Simulation summary

At the PET-OMat-S (machine-learned potential) level, a neutral Ba vacancy in Cr2Ba3S6 (#167) (44-atom simulation cell, with respect to the elemental phases) (remark: not the ground state) shows a formation energy of 4.44 eV.
At the PET-OMat-S (machine-learned potential) level, a Co8Mn(001) slab (#139) (film thickness 6.9 Å) shows an E_surf of 2.53 J/m².
According to PBEsol, the (101) surface of CaTaIr (P4/nmm) (7.5 Å film) has an electronic density of states near the Fermi level (within about 0.2 eV) of 0.933 states/eV per atom.
According to r2SCAN, AlAg2Ba (#166) has a lattice parameter a of 4.614 angstrom, a lattice parameter c of 17.50 angstrom, a theoretical density of 5.867 g/cm^3, a mean nearest-neighbour distance of 2.879 angstrom and a shortest interatomic distance of 2.707 angstrom.
At the HSE06 level, a (11-20) surface slab of PtY2Te (approximately 10 Å thick, indexed in the ordered unit cell, with Ir on the outermost Pt sites) shows a calculated energy band gap of 0.00 eV.
At the PBEsol+SOC level, a Co2Si3(0001) slab (#164) (film thickness 4.6 Å) (remark: doubtful: a missing or small moment may come from starting with too little spin, or none) shows a work function of 4.74 eV.
At the HISS level, the (100) surface of Ta8V (I4/mmm) (9.7 Å film) shows a calculated energy band gap of 0.00 eV.
According to LDA, ZrHf3Cl8 (#8) has a ΔH_f of -2.03 eV per atom.
According to N12, the (100) surface of Cu4Al (I4/m) (8.6 Å film) has an electronic density of states near the Fermi level (within about 0.2 eV) of 0.261 states/eV per atom.
At the PBEsol level, a ZnAgMgSr(11-20) slab (#160) (film thickness 4.7 Å) shows an electronic density of states near the Fermi level (within about 0.2 eV) of 0.783 states/eV per atom.
According to HSE12s+SOC, a Cd2SeTe(110) slab (#26) (film thickness 11.5 Å) has a calculated energy band gap of 1.89 eV.
According to MACE-MPA-0 (machine-learned potential), S at the P position in filled skutterudite Ru4YP12 (1/24 substitution) has a substitutional energy of 0.20 eV.
According to WC, Ir at the Co position (next to 4 Al and 4 Co) in AlCo3 (#225) (1/24 substitution) has an electronic density of states near the Fermi level (within about 0.4 eV) of 1.184 states/eV per atom, a spin polarisation of the electronic states near the Fermi level of -64.32 %, a total magnetic moment per cell of 31.39 Bohr magnetons and a maximum local spin moment of 1.740 Bohr magnetons.
At the HSEsol level, Sn2CaS3 (#139) shows a calculated energy band gap of 0.52 eV.
At the r2SCAN level, Cd substituting for Au (8-fold site) in Y2Au3Zn4Al (C222) (1 in 9) shows a lattice parameter a of 5.675 angstrom, a unit-cell edge length b of 5.704 angstrom, a lattice parameter c of 11.75 angstrom, an average of the 8 shortest interatomic distances from the doping site of 2.758 angstrom and a relative change in mean atomic volume of 0.951 %.
According to r2SCAN, a neutral Pd vacancy in Ti2PdN (R-3m) (28-atom cell) has an average nearest-neighbor outward relaxation at the defect site of -0.006 angstrom and a maximum host-atom displacement Δr_max of 0.036 angstrom.
According to r²SCAN+D3(BJ), GaAl4InTe3Se3 (#8) has an average electron effective mass of 0.35 m₀.
According to PBEsol, a Co4Rh(101) slab (#139) (film thickness 10.1 Å) has a work function of 4.60 eV.
At the PBEsol level, Ni at the Au position in Al2ZnAu2La (#12) (1/8 substitution) shows a substitutional energy of 0.51 eV.
According to HSE06, Cd3Se2Te (#43) has a calculated energy band gap of 1.39 eV.
According to MACE-MPA-0 (machine-learned potential), a PtRu(110) slab (#129) (film thickness 5.7 Å) has an E_surf of 2.52 J/m².
At the HISS level, a 2D slab of silicon disulfide (SiS2) shows a calculated largest gap near E_F of 2.811 eV and a calculated energy gap between occupied and unoccupied states of 2.811 eV.
In experiments on Al0.2Ga0.8Sb (alloy, F-43m), the band gap is 0.94 eV (300 K, cast ingot, p-type 8.6e17 to 2.8e18 cm-3, optical). According to HSE06, an AlGa4Sb5(100) slab (#82) (film thickness 4.8 Å) has a calculated energy band gap of 0.41 eV.
According to r2SCAN, a Pd2BaSb2(100) slab (#129) (film thickness 9.4 Å) has a calculated energy band gap of 0.00 eV.